| Compound | Symmetry | System | Functional | E_surf [J m⁻²] |
|---|---|---|---|---|
| Hf3Re | Immm, orthorhombic | (0 1 1) facet | DFT (PBEsol) | 2.1 |
| Ca5MgO6 | C2/m, monoclinic | (1 3 1) facet | r2SCAN+rVV10 | 0.9 |